[PBE0-D3(BJ)//ωB97X-D3(BJ)] NH₂⁻ formation from Nb(NH₂)₃ by gas-phase DEA with loss of neutral Nb(NH₂)₂ (remark: not checked against measurements): thermochemical reaction threshold ΔE(0 K) = 3.27 eV